yttrium gold germanide YAuGe (P6_3mc) by r2SCAN with spin–orbit coupling (remark: The undoped crystal's own electrons and holes change the coefficient by 10 μV/K or more up to 10²⁰ per cm³ at 300 K, up to 10²⁰ at 600 K and up to 10²⁰ at 900 K, and the second set's often at heavier doping and lower temperature too. Those values, of which some even have their sign reversed, hang on the overlap, and on giving electrons and holes the same relaxation time. r2SCAN can close a real gap. HSE06 gives these bands no gap) → intrinsic electrical conductivity divided by the relaxation time at 300 K 25 ×10¹⁸ per Ω m s, intrinsic electrical conductivity divided by the relaxation time at 600 K 31 ×10¹⁸ per Ω m s, intrinsic electrical conductivity divided by the relaxation time at 900 K 38 ×10¹⁸ per Ω m s